Calculated properties

| crystal | symmetry | system | functional | remark | surface energy σ [J m-2] |
|---|---|---|---|---|---|
| Mo5Pt4(110) slab | I4/mmm | film thickness 17.7 Å | MEAM (force field) | - | 2.36 |
| LiRaFeF6(11-20) slab | P312 | film thickness 5.3 Å | r2SCAN+rVV10 | doubtful: it includes the strain energy of another functional's geometry | 0.48 |
| Ta4NbW | P4/mmm | (110) surface, 9.2 Å film | r2SCAN meta-GGA | - | 2.60 |
| InBiO2(10-10) slab | R-3m | film thickness 8.7 Å | r2SCAN meta-GGA | - | 0.84 |
| VGe(001) slab | P213 | film thickness 7.2 Å | r2SCAN meta-GGA | - | 1.67 |
| PtNi3(11-20) slab | R-3m | film thickness 7.8 Å | DFT-LDA | doubtful: it includes the strain energy of another functional's geometry | 2.91 |
| Sr5O4 | I4/m | (100) surface, 8.2 Å film | r2SCAN+D3(BJ)-ATM | - | 0.75 |
| PdAg2(001) slab | Pnma | film thickness 9.1 Å | GAM | doubtful: it includes the strain energy of another functional's geometry | 0.73 |
| WRh3(111) slab | Pm-3m | film thickness 11.0 Å | r2SCAN meta-GGA | - | 2.39 |
| CdHg2S3 | I-4m2 | (100) surface, 8.3 Å film | WC | doubtful: it includes the strain energy of another functional's geometry | 0.28 |
| RbSnCl2I | P-1 | (110) surface, 4.6 Å film | HSE06 hybrid DFT | - | 0.05 |
| Au3Cu7(100) slab | C2/m | film thickness 19.9 Å | DFT (PBEsol) | - | 1.58 |
| AgIBr2 | C2/m | (100) surface, 14.7 Å film | r2SCAN meta-GGA | - | 0.10 |
| Ag2CuSnSe4(100) slab | I-4 | film thickness 14.7 Å | r2SCAN+D3(BJ) | doubtful: it includes the strain energy of another functional's geometry | 0.66 |
| Sc4AuSe3(010) slab | P2/c | film thickness 7.7 Å | PET-MAD-S 1.6 (machine-learned potential) | - | 1.28 |
| RbMgCrF6(11-20) slab | P312 | film thickness 5.2 Å | r2SCAN meta-GGA | - | 0.70 |
| CoPd3Ni4(100) slab | I4/mmm | film thickness 5.5 Å | HSE06 hybrid DFT | doubtful: it includes the strain energy of another functional's geometry | 1.33 |
| Al3BNP3(010) slab | Cm | film thickness 5.2 Å | DFT (PBEsol) | - | 0.86 |
| BaAu3Ge(100) slab | I4mm | film thickness 4.7 Å | r2SCAN+SOC | doubtful: it includes the strain energy of another functional's geometry | 0.70 |
| CoPd(11-20) slab | P-6m2 | film thickness 6.6 Å | r2SCAN meta-GGA | - | 1.82 |
| ordered ScTe0.5Se0.5(11-20) slab | P-6m2 | film thickness 7.7 Å | WC | doubtful: it includes the strain energy of another functional's geometry | 0.92 |
| Mg3PtAu2 | P4/mmm | (101) surface, 12.1 Å film | r2SCAN meta-GGA | - | 1.27 |
| Hf4InC2As | P-6m2 | (11-20) surface, 8.3 Å film | r2SCAN+SOC | doubtful: it includes the strain energy of another functional's geometry | 2.18 |
| Sc2InSe(11-20) slab | P63/mmc | film thickness 3.6 Å | BEEF-vdW | doubtful: it includes the strain energy of another functional's geometry | 0.93 |